Compound  Symmetry  System  Theory  Remark  Result  measured
orthorhombic SnWO₅  Pmm2  at 8 GPa  DFT (LDA)  -  volume 13.2 Å³ per atom  -
2H-WSe₂  -  +2% biaxial strain in the (0001) plane  GW (G₀W₀@PBE)  -  calculated band gap 1.20 eV  unstrained WSe2 (2H, P63/mmc): band gap 1.2 eV (bulk, indirect)
perovskite BaSnO₃  -  +1% uniaxial strain along [001], other dimensions held  DFT (r2SCAN)  -  energy relative to the unstrained cell 1.056 meV/atom; uniaxial stress, positive in tension 2.759 GPa  -
orthorhombic SnTe  Cmcm  -0.5% uniaxial strain along [100]  rev-vdW-DF2  doubtful  density of states within about 0.2 eV of the Fermi level 0.029 states/eV per atom  -
tetragonal RbKHgO₂  I4mm  -2.4% uniaxial strain along [001]  DFT (PBE)  -  static dielectric constant 7.9  -
CdZn4Te5  I-4m2  -0.5% uniaxial strain along [001]  DFT (LDA)  -  hole mass (harmonic mean over directions) 0.173 m_e; energy relative to the unstrained cell 0.073 meV/atom; uniaxial stress, positive in tension -0.215 GPa  -
Hg2Mg3S4Se  R3m  -  PET-MAD-S 1.6 (machine-learned potential)  -  elastic constant C44 15.55 GPa  -
orthorhombic LaYAl₂O₆  Imm2  +1.5% biaxial strain in the (001) plane  HSE06@PBE  -  calculated smallest direct gap 6.191 eV  -
trigonal MgCdS₂  P3m1  -1% uniaxial strain along [11-20]  LDA (VWN)  -  calculated smallest direct gap 1.738 eV  -
Mo3Pd  Pm-3m  -  DFT (PBEsol)  -  volume 15.0 Å³ per atom  -
trigonal Ge₂Sb₂S₅  P3̄m1  -  MS2  doubtful: it includes the strain energy of another functional's geometry  formation energy -0.22 eV per atom  -
trigonal AgSbOTe  P3m1  -  DFT (PBEsol)  -  volume 21.1 Å³ per atom  -